* amorphous In-Ga-Zn-O (In:Ga:Zn = 1:4:1), Ga atom (bonded to 4 O; 2.42 Å from the defect) at interstitial H (charge +1; as a hydroxyl; nearest metals Ga at 2.4 Å, Ga at 2.4 Å, Ga at 2.8 Å, Zn at 3.0 Å and Ga at 3.1 Å): r²SCAN (remark: not checked against measurements; a learned potential made the glass; without the cell's charged background, about 0.2 eV higher per unit of positive charge; with the core hole its sign may differ) initial-state gallium 1s core-electron binding energy minus its mean value in the film without defects 0.38 eV, change in the atom's initial-state Ga 1s binding energy on introducing the defect 0.38 eV
* amorphous In-Ga oxide (In:Ga = 1:2), Ga atom (bonded to 4 O; to 5 O without the defect; 2.61 Å from the defect) at interstitial H (charge -1; as a hydroxyl; nearest metals Ga at 2.4 Å, Ga at 2.5 Å, Ga at 2.6 Å, Ga at 2.6 Å and In at 2.8 Å): r²SCAN (remark: not checked against measurements; a learned potential made the glass; metals trap two of the electrons, and in HSE06 such forms are almost never as stable as charge +1; includes a lasting rearrangement of the glass; without the cell's charged background, about 0.2 eV higher per unit of positive charge; with the core hole its sign may differ) initial-state gallium 1s core-electron binding energy minus its mean value in the film without defects 0.14 eV, change in the atom's initial-state Ga 1s binding energy on introducing the defect 0.04 eV
* amorphous Ga2O3, Ga atom (bonded to 5 O; 3.27 Å from the defect) at an O vacancy holding two H (charge 0; as two H on metals; the missing O was bonded to 3 Ga; nearest metals Ga at 1.9 Å, Ga at 2.2 Å, Ga at 2.6 Å, Ga at 2.7 Å and Ga at 2.9 Å): r²SCAN (remark: not checked against measurements; a learned potential made the glass; with the core hole its sign may differ) initial-state gallium 1s core-electron binding energy minus its mean value in the film without defects -0.02 eV, change in the atom's initial-state Ga 1s binding energy on introducing the defect 0.02 eV
* amorphous In-Ga oxide (In:Ga = 1:5), Ga atom (neighbours O at 1.81, 1.82, 1.89 and 1.93 Å; nearest metal Ga at 2.79 Å; 2.06 Å from the defect) at an O vacancy (charge +2; the missing O was bonded to 3 Ga; nearest metals Ga at 1.7 Å, Ga at 2.1 Å, Ga at 2.2 Å, Ga at 2.5 Å and Ga at 3.3 Å): r²SCAN (remark: not checked against measurements; a learned potential made the glass; without the cell's charged background, about 0.2 eV higher per unit of positive charge; with the core hole its sign may differ) initial-state gallium 1s core-electron binding energy minus its mean value in the film without defects 0.44 eV, change in the atom's initial-state Ga 1s binding energy on introducing the defect 0.50 eV
* amorphous Ga-Zn-O with Ga:Zn = 5:1, Ga atom (bonded to 4 O; 3.70 Å from the defect) at two interstitial H from a split H2 (charge 0; as one H on metal and a hydroxyl; the metals nearest to either H are Ga at 1.6 Å, Ga at 2.4 Å, Ga at 2.5 Å, Zn at 2.8 Å and Ga at 3.0 Å): r²SCAN (remark: not checked against measurements; a learned potential made the glass; with the core hole its sign may differ) initial-state gallium 1s core-electron binding energy minus its mean value in the film without defects 0.24 eV, change in the atom's initial-state Ga 1s binding energy on introducing the defect 0.06 eV
* InGaZnO4 in a low-density amorphous state at 4.75 g/cm³, Ga atom (bonded to 4 O; 3.10 Å from the defect) at an O vacancy holding one H (charge -1; as H on metal; the missing O was bonded to 2 In, 1 Ga and 1 Zn; nearest metals In at 1.7 Å, Ga at 2.0 Å, In at 2.4 Å, Zn at 2.7 Å and Zn at 3.4 Å): r²SCAN (remark: not checked against measurements; a learned potential made the glass; it may ionize in a larger cell; metals trap two of the electrons, and in HSE06 such forms are almost never as stable as charge +1; without the cell's charged background, about 0.2 eV higher per unit of positive charge; with the core hole its sign may differ) initial-state gallium 1s core-electron binding energy minus its mean value in the film without defects -0.24 eV, change in the atom's initial-state Ga 1s binding energy on introducing the defect 0.15 eV